[hybrid DFT (HSE06)] Li2HgSiSSe3 (Cm): E_f = -0.87 eV per atom
[DFT (LDA)] cubic Al₄PN₃ (Pm3̄m): E_f = -0.78 eV per atom
[DFT (r2SCAN)] trigonal potassium lanthanum tin fluoride (KLaSnF₆) (P3): E_f = -3.46 eV per atom
[PET-OMAD-S (machine-learned potential)] Hg2GePbBi4 (I-4): E_f = 0.21 eV per atom
[r²SCAN+D3(BJ)] rhombohedral hafnium niobium molybdenum oxide (HfNb₂MoO₆) (R3) (remark: doubtful: it includes the strain energy of another functional's geometry): E_f = -2.43 eV per atom
[DFT-PBEsol] orthorhombic Be₂TeO (Cmmm): E_f = -1.16 eV per atom
[DFT (LDA)] orthorhombic intermetallic TaAl₂ (Cmcm) (remark: doubtful: it includes the strain energy of another functional's geometry): E_f = -0.25 eV per atom
[AM05] orthorhombic magnesium cadmium telluride (MgCd₃Te₄) (Pmm2): E_f = -0.45 eV per atom
[DFT (r2SCAN)] orthorhombic potassium indium sulfide (KInS) (Cmcm): E_f = -0.97 eV per atom
[DFT (LDA)] tetragonal yttrium titanium lead germanide (Y₄Ti₄Pb₃Ge) (I4mm) (remark: doubtful: it includes the strain energy of another functional's geometry): E_f = -0.51 eV per atom
[DFT-PBEsol] tetragonal yttrium gold arsenide (YAu₅As) (P4/mmm): E_f = -0.28 eV per atom
[DFT (r2SCAN)] trigonal cesium aluminum bismuth hydride (CsAlBiH) (P3m1): E_f = -0.38 eV per atom
[AM05] trigonal intermetallic Ru₂Al₃ (P3̄m1): E_f = -0.38 eV per atom
[DFT (r2SCAN)] monoclinic Sr₂As₂O₂Se₃ (C2/m): E_f = -1.58 eV per atom
[rev-vdW-DF2] ZrV2S2Se4 (C2) (remark: doubtful: it includes the strain energy of another functional's geometry): E_f = -0.98 eV per atom
[DFT-PBEsol] CsSiH3 (P21/m): E_f = -0.17 eV per atom
[DFT (r2SCAN)] MnNiCu2 (I4/mmm): E_f = -0.09 eV per atom
[r²SCAN+D3(BJ)] ReMo3Se8 (P-6m2): E_f = -0.59 eV per atom
[hybrid DFT (HSE06)] BaZn2SiSn (I4mm): E_f = -0.35 eV per atom
[vdW-DF] rhombohedral Ge₃Sn₆C (R3m) (remark: doubtful: it includes the strain energy of another functional's geometry): E_f = 0.38 eV per atom
[hybrid DFT (HSE06)] orthorhombic intermetallic MgTiZnGa (Pmmm): E_f = -0.26 eV per atom
[r²SCAN+rVV10] monoclinic Li₄Sr₃SnPbN₆ (Cm) (remark: doubtful: it includes the strain energy of another functional's geometry): E_f = -0.52 eV per atom
[MS1] tetragonal bismuth orthotantalate (BiTaO₄) (I4₁/amd): E_f = -2.11 eV per atom
[DFT (r2SCAN)] Ba3Ca3Sr2Ta4O18 (P-6): E_f = -3.25 eV per atom
[PET-MAD-S 1.6+D3(BJ) (machine-learned potential)] tetragonal francium yttrium fluoride (Fr₃YF₆) (I4/m): E_f = -3.50 eV per atom
[LAK] cubic strontium hexafluorogermanate (SrGeF₆) (Fm3̄m) (remark: doubtful: it includes the strain energy of another functional's geometry): E_f = -3.34 eV per atom
[PET-OMAD-S (machine-learned potential)] cubic intermetallic IrZnCuGa (F4̄3m): E_f = -0.14 eV per atom
[AM05] Ba2LaFeO6 (Fm-3m) (remark: not the ground state; doubtful: it includes the strain energy of another functional's geometry): E_f = -2.59 eV per atom
[DFT (LDA)] cubic intermetallic Li₂RuIn (F4̄3m): E_f = -0.02 eV per atom
[hybrid DFT (HSE06)] tetragonal intermetallic La₂PdCu (P4/mmm): E_f = -0.51 eV per atom
[r²SCAN+rVV10] rhombohedral lead bismuth sulfide (PbBi₂S₄) (R3̄m): E_f = -0.56 eV per atom
[DFT-PBEsol] orthorhombic Zn₂Cd₃SSe₄ (Imm2): E_f = -0.62 eV per atom